Calculated properties

According to WC, Ga3P2N (No. 119) has a theoretical energy band gap of 0.18 eV.
According to DFT-PBEsol, TiCu intermetallic (No. 156) has a DOS within ~0.2 eV of EF of 1.008 states/eV per atom, an average band velocity magnitude at EF of 2.014 10⁵ m/s, a C11 of 96.65 GPa, a C12 of 108.6 GPa, a C13 of 131.0 GPa and a C33 of 190.6 GPa.